When Im-3m Na(111) on top of P63/mmc Na3P(10-10), lattice match 3 is calculated with r2SCAN+rVV10 (remark: this method failed a lab check: work of separation), the work of separation is 0.422 J/m². When P-43m Cu3TaTe4(100) on top of Fm-3m PbSe(100) is calculated with r2SCAN+rVV10, the work of separation is 0.638 J/m², the shortest distance across is 2.34 Å and the interface dipole is -0.292 eV. When the Rh(111)–CdF2(110) interface is calculated with r2SCAN+rVV10 (remark: this method failed a lab check: a work of adhesion's change between two substrates), the work of separation is 1.19 J/m², the work of adhesion (at most twice the metal's surface energy) is 1.19 J/m² and the contact angle is 124 degrees. We ran r2SCAN+rVV10 on R-3m RbSmS2(0001) on top of F-43m GaAs(111)A, lattice match 2 and found that its work of separation is 0.287 J/m², its shortest distance across is 3.57 Å and its interface dipole is -1.75 eV. When Fm-3m NaCl(110) on top of I4/mmm Bi2O2Se(103) is calculated with r2SCAN+rVV10, the work of separation is 0.470 J/m², the shortest distance across is 2.28 Å and the interface dipole is -0.603 eV. When Pm-3m SrMnO3(100) on top of I4/mmm SrO2(001) is calculated with r2SCAN+rVV10, the work of separation is 1.28 J/m², the shortest distance across is 2.24 Å and the interface dipole is 0.896 eV. We ran r2SCAN+rVV10 on Fm-3m CaO(100) on top of Pna21 CdP2(100) and found that its work of separation is 0.571 J/m², its shortest distance across is 2.26 Å and its interface dipole is -1.07 eV. We ran r2SCAN+rVV10 on Fm-3m YP(100) on top of P-4m2 HgCdTe2(001) [zincblende (100)] (remark: this method failed a lab check: work of separation) and found that its work of separation is 0.501 J/m². When Fm-3m RbI(110) on top of Ima2 Ca2Al2O5(010) is calculated with r2SCAN+rVV10, the work of separation is 0.625 J/m², the shortest distance across is 2.66 Å and the interface dipole is -1.37 eV. We ran r2SCAN+rVV10 on I41md NbP(101) on top of C2/m BaBiO3(10-1) (remark: this method failed a lab check: work of separation) and found that its work of separation is 3.21 J/m². When Fm-3m Au(111) on top of Cmc21 Rb2Se3(110) is calculated with r2SCAN+rVV10 (remark: this method failed a lab check: work of separation), the work of separation is 0.635 J/m². We ran r2SCAN+rVV10 on Fm-3m La(110) on top of Pnma LaYO3(100) (remark: this method failed a lab check: work of separation) and found that its work of separation is 1.43 J/m².